First-principles data

At the PBE level, Pt2MnGa (I4/mmm) shows a net spin moment of 0.00 Bohr magnetons per atom.
According to r2SCAN, CaNiAs (#187) has an atomic volume of 19.3 Å3/atom.
At the r2SCAN level, KCuSe (P63/mmc) shows a ρ of 4.18 g cm⁻³ and a decomposition energy (negative if stable) of 10 meV/atom.
At the r2SCAN level, TiFe4P12 (Im-3) shows a bulk modulus B$_0$ of 158 GPa.